First-principles data

orthorhombic Ni2TlGaO5 in No. 63 was studied in PBE+U, where its largest atomic spin magnetic moment equals 1.800 μ_B.

hexagonal MnS in No. 194 was studied in GGA-PBEsol, where its largest atomic spin magnetic moment equals 2.838 μ_B. Experiment gives MnS (α, Fm-3m) an ordered moment of 5 μB (for Mn, low temperature, neutron diffraction).

Within r2SCAN meta-GGA, cubic Cs2InFeF6 in No. 225 is found to have a largest atomic spin magnetic moment of 4.250 μ_B.

orthorhombic K3Mn2O4 in No. 70 was studied in r2SCAN meta-GGA, where its largest atomic spin magnetic moment equals 4.120 μ_B.

monoclinic Ba2MnOF6 in No. 9 was studied in PBE+U, where its largest atomic spin magnetic moment equals 3.020 μ_B.

monoclinic K2Fe2V4O13 in No. 12 was studied in PBE+U, where its largest atomic spin magnetic moment equals 4.300 μ_B.

cubic KLaFeBiO6 in No. 216 was studied in GGA-PBEsol, where its largest atomic spin magnetic moment equals 2.438 μ_B.

TiNbO4 in I-4m2 was studied in HSEsol, where its largest atomic spin magnetic moment equals 0.614 μ_B.

rhombohedral Ta11V2Fe6Co7 in No. 166 was studied in GGA-PBE, where its largest atomic spin magnetic moment equals 1.450 μ_B.

CdI2-type CoBr2 (FM state) was studied in LDA+U (remark: doubtful: the run may have ended in a false, metastable or unconverged electronic or spin state), where its largest atomic spin magnetic moment equals 2.122 μ_B. When CoBr2 (hexagonal, P-3m1) is measured, the ordered moment is 2.8 μB (for Co, neutron diffraction).

Within SCAN, Cs6CoZnCl10 in I-42m (at 4.5 GPa) is found to have a largest atomic spin magnetic moment of 2.434 μ_B.

Within PBE+U, orthorhombic FeMn2O4 in No. 44 is found to have a largest atomic spin magnetic moment of 4.590 μ_B.